According to DFT-r2SCAN, GdRhIn (space group P-62m) has a mean imaginary part of the interband dielectric function from 800 to 2500 nm of 43.